First-principles data

Task: estimate the r2SCAN result for SrCaF4 (I41/amd) (at 600 K).
Answer: lattice thermal conductivity (κl) along [100] 2.4 W/m·K, κph ∥ b 2.4 W/m·K and κph ∥ c 2.6 W/m·K